Simulation summary

When cadmium metastannate (CdSnO3) in R3c is calculated with DFT (r2SCAN), the highest zone-centre line's slope with pressure is 7.07 cm⁻¹ per GPa, the highest zone-centre line's Grüneisen parameter is 1.69, the slope with pressure of the highest Raman-active line is 7.34 cm⁻¹ per GPa, the least Grüneisen parameter of a zone-centre line above 50 cm⁻¹ is -0.58, the bulk modulus under hydrostatic pressure is 170 GPa and the highest vibration at Γ, without the longitudinal shift is 712 cm⁻¹. When Tl2Si2O7 in C2/m is calculated with DFT (r2SCAN), the highest zone-centre line's slope with pressure is 5.26 cm⁻¹ per GPa, the highest zone-centre line's Grüneisen parameter is 0.65, the slope with pressure of the highest Raman-active line is 7.18 cm⁻¹ per GPa, the least Grüneisen parameter of a zone-centre line above 50 cm⁻¹ is -2.37, the bulk modulus under hydrostatic pressure is 139 GPa and the highest vibration at Γ, without the longitudinal shift is 1117 cm⁻¹. We ran DFT (PBEsol) on elpasolite-type K2NaGaF6 in Fm-3m and found that its highest zone-centre line's slope with pressure is 10.41 cm⁻¹ per GPa, its highest zone-centre line's Grüneisen parameter is 0.90, its highest Raman-active line's slope with pressure is 10.41 cm⁻¹ per GPa, its least Grüneisen parameter of a zone-centre line above 50 cm⁻¹ is 0.39, its bulk modulus under hydrostatic pressure is 47 GPa and its highest vibration at Γ, without the longitudinal shift is 539 cm⁻¹. We ran DFT (r2SCAN) on AgCaP in P-62m and found that its highest zone-centre line's slope with pressure is 6.13 cm⁻¹ per GPa, its highest zone-centre line's Grüneisen parameter is 1.66, its highest Raman-active line's slope with pressure is 6.13 cm⁻¹ per GPa, its least Grüneisen parameter of a zone-centre line above 50 cm⁻¹ is 1.04, its bulk modulus under hydrostatic pressure is 73 GPa and its highest vibration at Γ, without the longitudinal shift is 269 cm⁻¹.